DFT results

HSE06 ΔSCF on r²SCAN+rVV10 geometries predicts that a surface Zn atom (bonded to 3 O, and to N of the adsorbate; 1.1 Å below the adsorbate-free surface's top heavy atom) beside the adsorbed product of the step O-In(NMe2)2* + H2O → O-In(NMe2)(OH)* + HNMe2 (earlier: In(NMe2)3 monomer binds at O-H and loses NMe2 as HNMe2) on hydroxylated wurtzite ZnO(0001), with 5.6 bridging OH per nm² (coverage 0.92 per nm²) (remark: its lab check passed, but had no case like this; the slab has an unscreened polarization field; the slab's own field lowers the top's lines by roughly 0.2 eV against the substrate's; the product may have lower forms) has a core-level Zn 2p3/2 binding-energy shift (relative to the substrate's own line) of 0.29 eV.
ωB97X-D3(BJ) predicts that the transition state of the gas-phase addition RuOF4 + N2H4 → Ru(NH2NH)(OH)F4 (triplet path) has a H-N distance (breaking bond) of 2.26 Å, a H-N Mayer bond order (breaking bond) of 0.03, a Ru-N distance (forming bond) of 2.99 Å, a Ru-N Mayer bond order (forming bond) of 0.12, a H-O distance (forming bond) of 0.99 Å and a H-O Mayer bond order (forming bond) of 0.90.
HSE06 gives Ag on In's site in zinc-blende InP (space group F-43m) (in its lowest form at each charge) a lowest principal value of the elastic dipole (positive if it expands the crystal) (charge 0) of -4.1 eV, a middle principal value of the elastic dipole (positive if it expands the crystal) (charge 0) of -4.1 eV and a highest principal value of the elastic dipole (positive if it expands the crystal) (charge 0) of 2.2 eV.
RPBE at r²SCAN's lattice gives interstitial N next to interstitial N in wurtzite GaN (space group P63mc) (charge 0, C1 symmetry, local vibrational mode: the 2nd highest of 7 found about its light atoms, mainly a stretch of N-N) a harmonic wavenumber of 1163 cm-1.